a-HfO2 (6.7 OH/nm²), reaction O-H* + Y(MeCp)3 → O-Y(MeCp)2* + MeCpH (Y(MeCp)3 = tris(methylcyclopentadienyl)yttrium) at a full inhibitor layer of aniline (bound by aniline + OH* → C6H6N* + H2O; 4.2 per nm²), less one molecule per cell,, 1.19 nm² periodic slab model | r2SCAN+rVV10 (remark: a surface atom is drawn up, over an unknown barrier; an unconfirmed saddle; one patch of a glass that a learned potential made) | Bader charge on the reacting O atom in the transition state: -1.28 e | Bader charge on the reacting H atom in the transition state: 0.40 e | Bader charge on the reacting Y atom in the transition state: 2.02 e | Bader charge on the reacting C atom in the transition state: -0.21 e
a-SiO2 (4.1 OH/nm²), reaction O-H* + TiI4 → O-TiI3* + HI at a full inhibitor layer of (dimethylamino)trimethylsilane (bound by SiMe3(NMe2) + H* → SiC3H9* + C2H7N; 2.8 per nm²), 1.45 nm² periodic slab model | r2SCAN+rVV10 (remark: one patch of a glass that a learned potential made; the slab has a lower form) | Bader charge on the reacting O atom in the transition state: -1.44 e | Bader charge on the reacting H atom in the transition state: 0.47 e | Bader charge on the reacting Ti atom in the transition state: 1.79 e | Bader charge on the reacting I atom in the transition state: -0.48 e